DFT results

At the r²SCAN+rVV10 level, amorphous Ti38Ba31Nb31 oxide (remark: a learned potential made the glass) shows a harmonic specific heat at 100 K of 0.208 J g⁻¹ K⁻¹, a harmonic specific heat at 150 K of 0.297 J g⁻¹ K⁻¹, a harmonic specific heat at 200 K of 0.365 J g⁻¹ K⁻¹, a harmonic specific heat at 250 K of 0.415 J g⁻¹ K⁻¹, a harmonic specific heat at 300 K of 0.453 J g⁻¹ K⁻¹ and a harmonic specific heat at 400 K of 0.502 J g⁻¹ K⁻¹.